Calculated properties

SiO2(101) (α-cristobalite, 4.9 single silanols/nm²), band of the O-H stretch of hydrogen-bonded OH bonded to Si (the lower in wavenumber of 2 such; one mode per cell) at the reacting site before the step In-O-H* + HfCl4 → In-O-HfCl3* + HCl (earlier: InMe3 binds at O-H and loses Me as CH4, then H2O replaces the grafted group's Me with OH, releasing CH4 (twice)), A_cell = 1.6 nm² | GGA-PBEsol (remark: not checked against measurements) | infrared intensity (per cell, field normal to the surface): 190 km/mol
fully passivated Si(100)-2×1 with one NH2 on each dimer atom along one side of the row and one H on each along the other, band of the rock of CH2 bonded to C and N (mixed with the rock of CH3 bonded to C; one mode per cell) at the reacting site after the step N-H* + Hf(NEtMe)4 → N-Hf(NEtMe)3* + HNEtMe, A_cell = 1.2 nm² | rev-vdW-DF2 (remark: not checked against measurements; the product may have lower forms) | infrared intensity (per cell, field normal to the surface): 0.0 km/mol